With PBE+D3(BJ), we obtain for a neutral Se antisite on the W site (site 1 of 3) in NbW3Se8 (Pmm2) (24-atom simulation cell) an average nearest-neighbor outward relaxation at the defect site of 0.098 angstrom and a maximum host-atom displacement Δr_max of 0.172 angstrom.
With DFT (PBE), we obtain for a neutral Si antisite on the Ge site (site 1 of 4) in SiGe (Pm) (32-atom simulation cell) an average nearest-neighbor outward relaxation at the defect site of -0.043 angstrom and a maximum host-atom displacement Δr_max of 0.044 angstrom.
With DFT (PBE), we obtain for a neutral Al antisite on the Sb site in InAlPSb (R3m) (28-atom simulation cell) an average nearest-neighbor outward relaxation at the defect site of -0.065 angstrom and a maximum host-atom displacement Δr_max of 0.596 angstrom.
Calculations on a neutral Ga vacancy in ScCu2GaO4 (P-3m1) (32-atom cell) with DFT (r2SCAN) yield an average nearest-neighbor outward relaxation at the defect site of 0.188 angstrom and a maximum host-atom displacement Δr_max of 0.229 angstrom.